ScTi4Co3Pd12 in R3m by PBEsol (remark: the magnetic order is undecided) => magnetic moment per atom 0.14 μB/atom